Calculated properties

When 2H-SnS₂ is calculated with PET-OMat-S+D3(BJ) (machine-learned potential), the mean atomic volume is 23 Å3/atom.